Relaxed structures from a DFT study of cleavage through a sheet of Ta on Ru sites in the (0001) plane of Ru (P63/mmc); 15.79 Ta per nm² or 1 per primitive cell of the plane, neutral cell, cut between atomic planes 2.13 Å apart

They can include metastable forms, forms that only their symmetry keeps from distorting, and reference structures, such as a clean host or a free molecule. Many lattices were held, and may come from another functional. Learned potentials proposed many of the starting structures, and made any amorphous part.

A slab (7 Ru and 1 Ta atoms, net moment 0.4 μB), relaxed in r2SCAN with the first 2 atoms held:
8
Lattice="2.7042 0 0 1.3521 2.3419 0 0 0 27.4" pbc="T T F"
Ru 1.352 0.778 12.641
Ru 2.704 1.558 14.771
Ru 2.704 1.558 6.341
Ru 1.352 0.778 8.379
Ru 2.704 1.558 10.511
Ru 1.352 0.778 16.875
Ru 2.704 1.558 18.986
Ta 1.352 0.778 21.331

A periodic cell of the crystal with a sheet of the guest (7 Ru and 1 Ta atoms), relaxed in r2SCAN:
8
Lattice="2.7042 0 0 1.3521 2.3419 0 0 0 17.4626" pbc="T T T"
Ru 2.704 1.561 1.285
Ru 1.352 0.781 3.395
Ru 2.704 1.561 5.512
Ru 1.352 0.781 7.64
Ru 2.704 1.561 9.768
Ru 1.352 0.781 11.885
Ru 2.704 1.561 13.994
Ta 1.352 0.781 16.371
